{"formula": "Co4Zn9", "sg": "I-43m", "xc": "DFT-r2SCAN", "DOS at the Fermi level [per eV per atom]": 0.38}
{"formula": "InO2Sn", "sg": "R-3m", "xc": "DFT-r2SCAN", "DOS at the Fermi level [per eV per atom]": 0.12}
{"formula": "BCePt3", "sg": "P4mm", "xc": "DFT-r2SCAN", "DOS at the Fermi level [per eV per atom]": 0.48}
{"formula": "CoPtBe2", "sg": "Fm-3m", "xc": "DFT-r2SCAN", "DOS at the Fermi level [per eV per atom]": 0.22}